Computed values

Compound; Symmetry; System; Theory; N(E) within ~0.2 eV of EF [states/eV per atom]
Ag3Sn; -; slab model of the (100) surface, ca. 7 Å thick, outermost silver exchanged for copper; r2SCAN+SOC; 0.406
Nb3S4; P63/m; (0001) surface, 6.7 Å film; PBEsol; 0.532